Simulation summary

CrVO4-type aluminum phosphate by DFT-HSE06 -> calculated largest energy gap near the Fermi level 7.289 eV, calculated HOMO-LUMO energy gap ΔEHL 7.289 eV; vs experiment: AlPO4 (phase not stated): optical gap = 8.1 eV
B2 Cd1 Ge1 O6 [R-3], substitutional Zn on the Cd site, 1 in 4 by DFT-r2SCAN -> lattice parameter along the a axis 4.671 Å, lattice parameter c 15.03 Å, average bond length at the dopant site (6 nearest neighbors) 2.205 Å, ΔV/V (per-atom volumes) -2.352 %
Ba2 Mg1 Sr1 [P4mm], (110) slab, 15.0 Å film by BEEF-vdW -> work function 2.68 eV
Sc4AuGa3 [P4/mmm] by DFT-PBEsol -> electronic density of states near the Fermi level (within about 0.4 eV) 0.674 states/eV per atom
B11 Pd1 Si4 [P1], far pair by MACE-MPA-0 (machine-learned potential) -> E_int of the pair (< 0 for attraction) -0.894 eV
In5 Ti2 [P4/mbm], substitutional Cd on the In site (site 2 of 2), 1 in 20 by DFT-PBEsol -> electronic density of states near the Fermi level (within about 0.4 eV) 0.695 states/eV per atom
titanium monosilicide (TiSi) [Cmmm], (100) slab, 9.0 Å film by rVV10 -> work function 4.13 eV
Cu2ZnGeTe4 [I-4], Cr substituting for Cu (site 2 of 2), 1 in 8 by DFT (LDA) (remark: doubtful: it includes the strain energy of another functional's geometry) -> ΔE_sub 1.31 eV
SiTe [Cmc21], sheet, 1 layer by optPBE-vdW -> calculated minimum direct band gap 0.318 eV
BaNi2Si [P63/mmc], (10-10) surface, 13.9 Å film by HSE12 -> electronic density of states near the Fermi level (within about 0.2 eV) 0.516 states/eV per atom
LaPdGa2Al4 [P4/mmm], Au substituting for Pd, 1 in 4 by DFT-r2SCAN -> ΔE_sub 0.91 eV
Rh3Bi2S2 [R-3m], neutral Bi vacancy (6-fold site), 28-atom cell by DFT-r2SCAN -> electronic density of states near the Fermi level (within about 0.4 eV) 0.557 states/eV per atom